Relaxed structures from a DFT study of the reaction OH* + AcOH → OAc* + H2O (surface group's replacement) on amorphous InGaZnO4 with 6.9 OH per nm²

They can include metastable forms, forms that only their symmetry keeps from distorting, and reference structures, such as a clean host or a free molecule. Many lattices were held, and may come from another functional. Learned potentials proposed many of the starting structures, and made any amorphous part.

A slab (2 C, 12 Ga, 16 H, 12 In, 56 O and 12 Zn atoms), relaxed in r2SCAN+rVV10 with the first 49 atoms held:
110
Lattice="10.829 0 0 0.3179 10.7511 0 0 0 27.5" pbc="T T F"
H 6.159 1.301 6.038
H 9.985 6.903 6
O 6.706 1.677 6.732
H 1.831 8.44 6.737
O 10.09 6.826 6.95
O 8.868 9.608 7.05
H 6.772 5.285 7.134
O 2.513 8.651 7.381
H 3.297 10.146 7.561
Zn 3.717 7.121 7.902
Zn 6.086 3.032 8.03
O 6.423 4.947 7.963
O 2.601 5.678 8.016
In 7.698 0.346 8.124
Zn 0.766 6.134 8.088
Ga 9.493 8.29 8.071
O 3.888 10.652 8.162
O 5.386 7.717 8.442
O 4.489 2.702 9.114
O 0.259 7.92 9.051
O 1.716 3.176 9.243
Zn 1.709 9.127 9.236
Ga 4.83 9.322 9.173
O 7.258 2.042 9.269
In 2.622 1.39 9.402
H 9.552 5.044 9.396
O 10.501 5.272 9.447
O 6.345 10.305 9.376
O 8.415 7.617 9.45
In 3.377 4.463 9.578
In 6.727 6.307 9.645
O 9.246 10.389 9.787
O 0.994 0.127 9.881
O 3.435 8.629 10.243
In 5.629 1.426 10.6
O 8.09 4.944 10.619
O 4.987 5.459 10.582
Ga 10.218 0.599 10.681
O 9.913 2.411 10.734
Zn 8.079 2.971 10.749
In 10.23 7.105 10.838
In 7.68 9.351 10.783
In 0.573 3.853 10.89
O 3.678 0.929 11.12
O 2.184 5.177 11.183
Zn 4.381 7.154 11.381
O 6.287 7.765 11.385
O 6.467 2.804 11.964
Zn 2.419 8.977 11.968
O 0.559 8.51 11.885
O 6.58 0.071 11.98
O 1.54 2.365 12.129
O 10.409 5.54 12.221
Zn 5.673 4.574 12.291
Ga 8.682 4.979 12.439
O 9.955 0.343 12.532
O 8.76 8.309 12.482
Ga 2.896 1.194 12.877
O 3.294 7.32 12.898
Ga 7.092 7.537 13.08
Ga 10.28 9.335 13.109
O 8.91 3.301 13.21
O 7.185 5.709 13.225
In 2.299 5.43 13.282
O 3.05 10.104 13.33
In 10.752 2.176 13.459
In 6.527 1.247 13.615
O 4.261 4.619 13.651
O 4.442 1.667 13.91
O 6.002 8.464 14.206
Zn 4.089 8.595 14.167
O 1.627 1.323 14.466
O 0.959 4.068 14.543
Ga 4.751 3.276 14.78
O 1.362 6.589 14.861
O 10.793 9.598 14.868
O 6.607 2.917 15.039
Ga 8.403 3.359 15.019
O 7.414 0.02 15.084
Zn 1.901 10.281 15.21
H 1.888 7.28 15.321
O 9.739 2.105 15.461
O 9.122 4.928 15.611
Ga 6.906 9.214 15.642
Zn 9.212 0.298 15.741
Ga 0.222 5.367 15.777
O 8.282 8.009 15.832
O 2.934 8.69 15.77
In 1.511 2.558 16.105
O 3.627 3.244 16.297
Zn 10.249 8.453 16.352
O 6.336 5.734 16.49
H 3.522 8.858 16.524
Ga 8.465 6.352 16.605
H 3.591 4.105 16.733
O 5.636 9.368 16.946
O 1.455 0.681 17.045
O 10.321 6.676 16.98
O 1.013 4.293 17.211
H 5.581 10.267 17.288
O 10.037 10.128 17.412
H 0.653 0.431 17.531
C 6.397 5.815 17.739
H 0.529 4.337 18.042
H 9.39 10.07 18.121
H 4.331 6.064 18.159
O 7.532 6.095 18.287
C 5.204 5.583 18.607
H 5.016 4.506 18.66
H 5.368 5.962 19.613

A slab (2 C, 12 Ga, 16 H, 12 In, 56 O and 12 Zn atoms), relaxed in r2SCAN+rVV10 with the first 49 atoms held:
110
Lattice="10.829 0 0 0.3179 10.7511 0 0 0 27.5" pbc="T T F"
H 6.159 1.301 6.038
H 9.985 6.903 6
O 6.706 1.677 6.732
H 1.832 8.44 6.737
O 10.09 6.826 6.95
O 8.868 9.608 7.05
H 6.772 5.285 7.134
O 2.513 8.651 7.381
H 3.297 10.146 7.561
Zn 3.717 7.121 7.902
Zn 6.086 3.032 8.03
O 6.423 4.947 7.963
O 2.601 5.678 8.016
In 7.698 0.346 8.124
Zn 0.766 6.134 8.088
Ga 9.493 8.29 8.071
O 3.888 10.652 8.162
O 5.386 7.717 8.442
O 4.489 2.702 9.114
O 0.259 7.92 9.051
O 1.716 3.176 9.243
Zn 1.709 9.127 9.236
Ga 4.83 9.322 9.173
O 7.258 2.042 9.269
In 2.622 1.39 9.402
H 9.552 5.044 9.396
O 10.501 5.272 9.447
O 8.415 7.617 9.45
O 6.345 10.305 9.376
In 3.377 4.463 9.578
In 6.727 6.307 9.645
O 9.246 10.39 9.787
O 0.994 0.127 9.881
O 3.435 8.628 10.243
In 5.629 1.426 10.6
O 8.09 4.944 10.619
O 4.987 5.459 10.582
Ga 10.218 0.599 10.681
O 9.913 2.411 10.734
Zn 8.079 2.971 10.749
In 10.23 7.105 10.838
In 7.68 9.351 10.783
In 0.573 3.853 10.89
O 3.678 0.929 11.12
O 2.184 5.177 11.183
Zn 4.381 7.154 11.381
O 6.286 7.765 11.385
O 6.467 2.804 11.964
Zn 2.419 8.978 11.968
O 0.563 8.496 11.901
O 6.597 0.079 11.986
O 1.542 2.349 12.108
O 10.389 5.51 12.209
Zn 5.678 4.577 12.293
O 9.962 0.333 12.533
Ga 8.676 4.927 12.499
O 8.765 8.306 12.494
Ga 2.906 1.189 12.875
O 3.324 7.329 12.911
Ga 7.095 7.532 13.059
Ga 10.284 9.331 13.122
O 7.16 5.708 13.217
O 8.862 3.233 13.282
In 2.33 5.439 13.269
O 3.065 10.097 13.326
In 10.746 2.185 13.43
In 6.626 1.325 13.588
O 4.271 4.614 13.664
O 4.479 1.627 13.89
O 6.044 8.435 14.243
Zn 4.129 8.625 14.163
O 1.628 1.317 14.444
O 1.019 4.087 14.491
Ga 4.728 3.229 14.759
O 1.366 6.649 14.816
O 10.792 9.586 14.889
O 7.511 0.061 15.039
O 6.604 2.989 15.006
Ga 8.449 3.39 15.189
O 9.183 5.125 15.227
Zn 1.916 10.277 15.194
H 1.907 7.314 15.299
O 9.864 2.152 15.495
Ga 6.917 9.317 15.627
Ga 0.253 5.399 15.673
Zn 9.287 0.348 15.758
O 2.951 8.691 15.762
O 8.224 8.079 16.027
In 1.443 2.546 16.083
O 3.597 3.23 16.282
Zn 10.251 8.484 16.414
Ga 8.551 6.353 16.462
H 3.523 8.885 16.521
H 3.508 4.114 16.66
O 5.594 9.632 16.843
O 1.477 0.671 17.031
O 10.328 6.662 16.974
H 5.464 10.576 16.983
O 0.964 4.313 17.143
O 8.095 3.492 17.272
O 10.068 10.165 17.443
H 0.695 0.41 17.544
O 7.248 5.555 17.56
C 7.286 4.282 17.798
H 0.46 4.381 17.96
H 5.447 3.334 18.142
H 9.393 10.135 18.128
C 6.254 3.764 18.748
H 6.673 2.956 19.346
H 5.847 4.555 19.375

A slab (2 C, 12 Ga, 16 H, 12 In, 56 O and 12 Zn atoms), relaxed in r2SCAN+rVV10 with the first 49 atoms held:
110
Lattice="10.829 0 0 0.3179 10.7511 0 0 0 27.5" pbc="T T F"
H 6.159 1.301 6.038
H 9.985 6.903 6
O 6.706 1.677 6.732
H 1.831 8.44 6.737
O 10.09 6.826 6.95
O 8.868 9.608 7.05
H 6.772 5.285 7.134
O 2.513 8.651 7.381
H 3.297 10.146 7.561
Zn 3.717 7.121 7.902
Zn 6.086 3.032 8.03
O 6.423 4.947 7.963
O 2.601 5.678 8.016
In 7.698 0.346 8.124
Zn 0.766 6.134 8.088
Ga 9.493 8.29 8.071
O 3.888 10.652 8.162
O 5.386 7.717 8.442
O 4.489 2.702 9.114
O 0.259 7.92 9.051
O 1.716 3.176 9.243
Zn 1.709 9.127 9.236
Ga 4.83 9.322 9.173
O 7.258 2.042 9.269
In 2.622 1.39 9.402
H 9.552 5.044 9.396
O 10.501 5.272 9.447
O 6.345 10.305 9.376
O 8.415 7.617 9.45
In 3.377 4.463 9.578
In 6.727 6.307 9.645
O 9.246 10.389 9.787
O 0.994 0.127 9.881
O 3.435 8.629 10.243
In 5.629 1.426 10.6
O 8.09 4.944 10.619
O 4.987 5.459 10.582
Ga 10.218 0.599 10.681
O 9.913 2.411 10.734
Zn 8.079 2.971 10.749
In 10.23 7.105 10.838
In 7.68 9.351 10.783
In 0.573 3.853 10.89
O 3.678 0.929 11.12
O 2.184 5.177 11.183
Zn 4.381 7.154 11.381
O 6.287 7.765 11.385
O 6.467 2.804 11.964
Zn 2.419 8.977 11.968
O 0.558 8.512 11.885
O 6.576 0.069 11.981
O 1.539 2.365 12.13
O 10.409 5.54 12.22
Zn 5.672 4.573 12.29
Ga 8.682 4.98 12.439
O 9.953 0.343 12.532
O 8.758 8.309 12.486
Ga 2.894 1.194 12.878
O 3.296 7.322 12.899
Ga 7.089 7.535 13.078
Ga 10.279 9.336 13.111
O 8.908 3.302 13.209
O 7.184 5.709 13.225
In 2.301 5.432 13.282
O 3.05 10.105 13.328
In 10.749 2.176 13.46
In 6.527 1.248 13.616
O 4.262 4.621 13.653
O 4.441 1.667 13.911
O 6.003 8.452 14.214
Zn 4.089 8.603 14.166
O 1.622 1.321 14.467
O 0.958 4.069 14.542
Ga 4.75 3.276 14.781
O 1.36 6.592 14.855
O 10.783 9.598 14.873
O 6.606 2.918 15.038
Ga 8.401 3.369 15.018
O 7.414 0.016 15.079
Zn 1.893 10.281 15.215
H 1.885 7.283 15.316
O 9.734 2.111 15.462
O 9.121 4.942 15.598
Zn 9.207 0.304 15.743
Ga 6.892 9.221 15.651
Ga 0.222 5.372 15.773
O 2.927 8.69 15.765
O 8.26 8.022 15.904
In 1.508 2.56 16.105
O 3.622 3.25 16.295
Zn 10.236 8.463 16.367
H 3.516 8.859 16.518
O 6.352 5.682 16.552
Ga 8.47 6.348 16.628
H 3.578 4.118 16.717
O 5.595 9.414 16.922
O 1.454 0.684 17.047
O 10.328 6.681 16.979
O 1.006 4.294 17.209
H 5.533 10.321 17.238
O 10.038 10.145 17.418
H 0.653 0.435 17.535
C 6.46 5.685 17.801
H 0.525 4.343 18.041
H 9.39 10.091 18.127
O 7.601 5.986 18.323
H 4.441 5.928 18.401
H 5.07 4.281 18.56
C 5.314 5.34 18.695
H 5.555 5.525 19.739
